Simulation summary

BEEF-vdW run on monoclinic Ti3NbAl8 (space group Cm), +1% uniaxial strain along [010] finished: density of states within about 0.4 eV of the Fermi level = 0.454 states/eV per atom
OFR2 run on zinc-blende SiGe (space group F-43m), -1% uniaxial strain along [001] finished: mean electron mass = 0.27 electron masses
vdW-DF3-opt1 run on TiBr2I2 (space group Cmmm) finished: calculated band gap = 0.27 eV
r2SCAN run on indium monoselenide, sheet, +0.8% uniaxial strain along a shortest lattice vector finished: mean electron mass = 0.19 electron masses
GLLB-SC run on orthorhombic SnMgSe2 (space group Pmc21) finished: calculated smallest direct gap = 3.291 eV
PBEsol run on triclinic Cd2Hg2Te3S (space group P1), -1% uniaxial strain along [001] (remark: doubtful: it relaxed to a cell whose proportions differ from the given one's by over 8%) finished: energy relative to the unstrained cell = 0.239 meV/atom, uniaxial stress, positive in tension = -0.219 GPa
PBEsol run on orthorhombic nickel monosilicide (space group Pmmn) finished: reflectance at 589 nm = 53.27 %, refractive index at 589 nm = 3.446, extinction coefficient at 589 nm = 3.120, refractive index at 193 nm = 1.758, extinction coefficient at 193 nm = 2.740 [observed: NiSi (Pnma): refractive index = 1.167 (at 213.8 nm, polycrystalline film)]
PBEsol run on Na2BePbP2 (space group P3m1) finished: volume = 21.6 Å³ per atom
LDA run on Mg2Pb5S5Se2 (space group R3m) (remark: doubtful: the gap is so narrow that the bands may be inverted) finished: hole mass (harmonic mean over directions) = 0.168 m_e
PET-OMAD-S (machine-learned potential) run on BaRu2GeP (space group I4mm) finished: shear modulus (Hill average) = 49.91 GPa, Young's modulus (Hill average) = 122.5 GPa, elastic constant C11 = 172.4 GPa, elastic constant C12 = 69.03 GPa, elastic constant C13 = 48.83 GPa, elastic constant C33 = 72.15 GPa
EAM (force field) run on rhombohedral Mo3Co3Al2 (space group R32) finished: elastic constant C44 = 58.88 GPa, Poisson's ratio (Hill average) = 0.339, longitudinal speed of sound in a polycrystal = 5.326 km/s, transverse speed of sound in a polycrystal = 2.627 km/s, elastic Debye temperature = 357.6 K
PBEsol run on tetragonal Al2SbP (space group I-42d), at 1 GPa finished: median energy of the optical transitions = 3.934 eV
BLYP run on WNi (space group Pmma) finished: energy of formation = 0.01 eV per atom
PBEsol run on tetragonal CdTaNO2 (space group P4mm) (remark: doubtful) finished: mean electronic relative permittivity = 8.583, long-wavelength refractive index (mean over directions) = 2.930
CAM-B3LYP run on Ga2PSb (space group Pmc21) finished: calculated band gap = 3.33 eV
PBEsol run on tetragonal Rb2AgF5 (space group P4/mmm), -1.5% uniaxial strain along [100], other dimensions held finished: density of states within about 0.2 eV of the Fermi level = 0.643 states/eV per atom, energy relative to the unstrained cell = 0.369 meV/atom, uniaxial stress, positive in tension = -0.500 GPa
HISS run on CaSn2S3 (space group P-3m1) (remark: without LO-TO splitting) finished: top optical phonon = 270 cm⁻¹
OFR2 run on cubic La2SbSe (space group Fd-3m), +2.4% biaxial strain in the (001) plane, other dimensions held finished: calculated band gap = 0.00 eV
AM05 run on cubic MoMn2Ga (space group Fm-3m) finished: net moment = 0.24 μB per atom
r2SCAN run on tetragonal Cs2ScI5 (space group P4/mmm), +1.5% uniaxial strain along [001], other dimensions held finished: energy relative to the unstrained cell = 0.976 meV/atom, uniaxial stress, positive in tension = 0.443 GPa
PBEsol run on tetragonal CuIn2SbSe2 (space group I-4m2) finished: bulk modulus = 54 GPa
PBEsol run on tetragonal Ca2NiN2 (space group I4/mmm), +1.2% shear strain between [001] and [110] (remark: doubtful: it relaxed to a cell whose proportions differ from the given one's by over 8%) finished: net moment = 0.00 μB per atom
SevenNet-0 (machine-learned potential) run on orthorhombic Zn2Ni12CuAg (space group Cmmm) finished: shear modulus (Hill average) = 56.38 GPa, Young's modulus (Hill average) = 153.1 GPa, Poisson's ratio (Hill average) = 0.358, longitudinal speed of sound in a polycrystal = 5.303 km/s, transverse speed of sound in a polycrystal = 2.497 km/s, elastic Debye temperature = 370.1 K
PBEsol run on tetragonal Ta2Co2Al (space group P4/mbm), +1.5% biaxial strain in the (001) plane (remark: doubtful: the k-mesh, or the interpolation on it, may be too coarse) finished: density of states within about 0.2 eV of the Fermi level = 0.653 states/eV per atom